Calculated properties

MgZr2Cu2 [P4/mbm]
functional: PBEsol
ρ$_{calc}$: 6.31 g/cc
energy relative to the most stable decomposition products: 23 meV per atom
DOS at the Fermi level: 0.96 per eV per atom

SrLaInSeS$_{3}$ [Pmc2$_{1}$]
functional: r2SCAN+rVV10
ρ$_{calc}$: 4.94 g/cc
energy relative to the most stable decomposition products: 27 meV per atom
cohesive energy: 4.84 eV atom⁻¹

Sc$_{2}$CoGa [Fm-3m]
functional: r2SCAN
ρ$_{calc}$: 5.21 g/cc
energy relative to the most stable decomposition products: 20 meV per atom
cohesive energy: 4.42 eV atom⁻¹
DOS at the Fermi level: 0.37 per eV per atom

RbIr4In6 [P-6m2]
functional: r2SCAN+rVV10
ρ$_{calc}$: 11.24 g/cc
energy relative to the most stable decomposition products: 108 meV per atom
cohesive energy: 4.40 eV atom⁻¹
DOS at the Fermi level: 0.45 per eV per atom

Ca$_{2}$AlTaO$_{6}$ [R3]
functional: r2SCAN
ρ$_{calc}$: 5.27 g/cc
energy relative to the most stable decomposition products: 87 meV per atom
cohesive energy: 6.55 eV atom⁻¹

Zr$_{7}$C$_{4}$N$_{2}$S$_{2}$ [P-3m1]
functional: r2SCAN
ρ$_{calc}$: 5.96 g/cc
energy relative to the most stable decomposition products: 111 meV per atom
cohesive energy: 7.11 eV atom⁻¹
DOS at the Fermi level: 0.19 per eV per atom

Ti$_{3}$MoN$_{4}$ [I-43m]
functional: r2SCAN
ρ$_{calc}$: 6.36 g/cc
energy relative to the most stable decomposition products: 45 meV per atom
cohesive energy: 6.40 eV atom⁻¹

brucite Mg(OH)2 [P-3m1]
functional: r2SCAN+rVV10
ρ$_{calc}$: 2.47 g/cc
energy relative to the most stable decomposition products: -21 meV per atom
cohesive energy: 4.35 eV atom⁻¹
experiment: density 2.4 g/cm³ (293 K), cohesive energy 4.16 eV per atom (standard enthalpy of atomization)